Simulation summary

r2SCAN+rVV10 predicts that the band of the symmetric N-H stretch of NH2 bonded to Ge (one mode per cell) at the reacting site after the step NH3(g) → NH2* + H* (at neighbouring atoms of two dimers in one row (bare Ge and bare Ge)) on silicon (001) (clean, 2x1 reconstruction) (2.4 nm² supercell) (remark: not checked against measurements; the product may have lower forms) has an infrared intensity (per cell, field normal to the surface) of 2.3 km/mol. GGA-PBEsol gives the band of the antisymmetric C-H stretch of CH2 bonded to C and N (one mode per cell) at the reacting site after the step O-H* + SiMe3(NEt2) → O-SiMe2(NEt2)* + CH4 on low-cristobalite SiO2(101) (single-silanol coverage: 4.9 nm⁻²) (1.6 nm² supercell) (remark: not checked against measurements; the product may have lower forms; rough, from few k-points) an infrared intensity (per cell, summed over both in-plane directions) of 2.8 km/mol.